{"formula": "MgInSn2", "sg": "Cmcm", "xc": "r2SCAN", "In 5s contribution to N(E_F) in states per eV per In atom": 0.13, "In 5p contribution to N(E_F) in states per eV per In atom": 0.37, "Sn 5s contribution to N(E_F) in states per eV per Sn atom": 0.082, "Sn 5p contribution to N(E_F) in states per eV per Sn atom": 0.44}
{"formula": "Sc6CoNi2", "sg": "Immm", "xc": "r2SCAN", "Sc 3d contribution to N(E_F) in states per eV per Sc atom": 0.78, "Co 3d contribution to N(E_F) in states per eV per Co atom": 0.27, "Ni 3d contribution to N(E_F) in states per eV per Ni atom": 0.26}